Within PBE0-D3(BJ) on r2SCAN+rVV10 geometries, the reaction Si-O + HF → Si-F + H-O of one molecule with one Si-O bond in amorphous SiO2 (lowest found in a search over such bonds) (remark: barely checked against measurements; a learned potential made the glass; probably about 0.2 eV too low, to judge by coupled cluster on molecules) is found to have a transition-state energy (relative to the free gas and the empty glass) of 0.57 eV. Within ωB97M-V//r2SCAN+rVV10, the reaction O-H* + HfCp(NMe2)3 → O-Hf(C5H5)(NMe2)2* + HNMe2 (HfCp(NMe2)3 = (cyclopentadienyl)tris(dimethylamido)hafnium) at a full inhibitor layer of 2,2,6,6-tetramethyl-3,5-heptanedione (enol) (bound by Hthd + OH* → C11H19O2* + H2O; 1.7 per nm²), less one molecule per cell, on amorphous HfO2 with 6.7 OH per 100 Å² of surface (1.19 nm² cell) (remark: not checked against measurements; one patch of a glass that a learned potential made) is found to have a transition-state energy (relative to the separated reactants) of -1.09 eV, an activation barrier (from the adsorbed state) of 0.23 eV, a shift of the transition-state energy by the inhibitor (inhibited less uninhibited surface, each at its best site) of 0.72 eV, a reaction energy (from the separated reactants to the adsorbed products) of -1.90 eV and a reaction energy (from the separated reactants to the separated products) of -1.57 eV. The reaction Si-N + H2S → Si-SH + H-N of one molecule with one Si-N bond in Si3N4 (amorphous) (at one 1.74 Å bond picked as typical, with the attacked Si bonded to 4 N, and the leaving N to 3 Si at angles of 109° and 130° to the bond) was studied in r2SCAN+rVV10 (remark: barely checked against measurements; a learned potential made the glass; other bonds change too; probably about 0.2 eV too low, to judge by coupled cluster on molecules; the attacked bond doesn't fully break), where its transition-state energy (relative to the free gas and the empty glass) equals 4.55 eV. Within rev-vdW-DF2//r2SCAN+rVV10, the reaction Mo(MeCp)(CO)2(NO) → Mo(MeCp)(CO)(NO)* + CO* (Mo(MeCp)(CO)2(NO) = dicarbonyl(methylcyclopentadienyl)(nitrosyl)molybdenum) at a full inhibitor layer of butanethiol (bound by BuSH → C4H9* + S* + ½ H2; 2.7 per nm²) on bare W(110) surface (1.48 nm² cell) (remark: not checked against measurements; the inhibitors move aside, over an unknown barrier; the top may be a constrained point on the way into the layer) is found to have a transition-state energy (relative to the separated reactants) of 0.45 eV and a shift of the transition-state energy by the inhibitor (inhibited less uninhibited surface, each at its best site) of 6.24 eV. Within ωB97M-V//r2SCAN+rVV10, the reaction [C6H6N]* + GaMe3 → Me* + [C6H6N]GaMe2 (GaMe3 = trimethylgallium) at a full inhibitor layer of aniline (bound by aniline + OH* → C6H6N* + H2O; 4.5 per nm²), less one molecule per cell, on amorphous Al2O3 with 7.2 OH per 100 Å² of surface (1.11 nm² cell) (remark: not checked against measurements; an unconfirmed saddle; one patch of a glass that a learned potential made; the slab has a lower form) is found to have a transition-state energy (relative to the separated reactants) of 0.24 eV and an activation barrier (from the adsorbed state) of 1.27 eV. Within rev-vdW-DF2//r2SCAN+rVV10, the reaction Ru(tmm)(CO)3 → Ru(tmm)(CO)2* + CO* (Ru(tmm)(CO)3 = tricarbonyl(trimethylenemethane)ruthenium) at a full inhibitor layer of N,N-dimethylaniline (bound by PhNMe2 → C8H10N* + ½ H2; 2.2 per nm²), less one molecule per cell, on bare TiN(100) (1.78 nm² cell) (remark: not checked against measurements; its electronic state is in doubt) is found to have a transition-state energy (relative to the separated reactants) of -0.36 eV, an activation barrier (from the adsorbed state) of 0.45 eV, a shift of the transition-state energy by the inhibitor (inhibited less uninhibited surface, each at its best site) of -0.06 eV and a reaction energy (from the separated reactants to the adsorbed products) of -0.47 eV. Within optB88-vdW//r2SCAN+rVV10, the reaction RuCpEt(CO)2 → Ru(C5H5)Et(CO)* + CO* (RuCpEt(CO)2 = dicarbonyl(cyclopentadienyl)(ethyl)ruthenium) at a full inhibitor layer of bis(dimethylamino)dimethylsilane (bound by SiMe2(NMe2)2 → SiC6H17N2* + ½ H2; 1.9 per nm²), less one molecule per cell, on bare Ru(0001) surface (1.57 nm² cell) (remark: not checked against measurements; an unconfirmed saddle) is found to have a transition-state energy (relative to the separated reactants) of -2.05 eV, an activation barrier (from the adsorbed state) of 0.03 eV and a shift of the transition-state energy by the inhibitor (inhibited less uninhibited surface, each at its best site) of 0.51 eV. Within rev-vdW-DF2 on r2SCAN+rVV10 geometries, the reaction Ge-O + H2 → Ge-H + H-O of one molecule with one Ge-O bond in GeO2 (amorphous) (at one 1.75 Å bond picked as typical, with the attacked Ge bonded to 4 O, and the leaving O to 2 Ge at an angle of 132° to the bond) (remark: barely checked against measurements; a learned potential made the glass; probably about 0.2 eV too low, to judge by coupled cluster on molecules; reducing the cations instead may be far more favourable) is found to have a transition-state energy (relative to the free gas and the empty glass) of 1.92 eV and an activation barrier (from the molecule's lowest state beside the bond) of 2.01 eV. The reaction Ru(EtCp)2 → C14H17Ru* + H* (by C-H scission; Ru(EtCp)2 = bis(ethylcyclopentadienyl)ruthenium) at a full inhibitor layer of bis(dimethylamino)dimethylsilane (bound by SiMe2(NMe2)2 → SiC6H17N2* + ½ H2; 2.0 per nm²) on bare Mo(110) surface (1.54 nm² cell) was studied in r2SCAN+rVV10 (remark: not checked against measurements; an unconfirmed saddle; the inhibitors move aside, over an unknown barrier), where its transition-state energy (relative to the separated reactants) equals 0.33 eV, its activation barrier (from the adsorbed state) equals 1.12 eV and its shift of the transition-state energy by the inhibitor (inhibited less uninhibited surface, each at its best site) equals 3.43 eV. Within r2SCAN on r2SCAN+rVV10 geometries, the reaction Si-O + NH3 → Si-NH2 + H-O of one molecule with one Si-O bond in BPSG dielectric containing three boron and two phosphorus atoms per 14 silicon atoms (represented by Si28B6P4O75) (mean over 3 typical bonds) (remark: barely checked against measurements; the glass is a bond-switching model; probably about 0.2 eV too low, to judge by coupled cluster on molecules; at some sites a higher saddle may lie on the way) is found to have a transition-state energy (relative to the free gas and the empty glass) of 1.95 eV.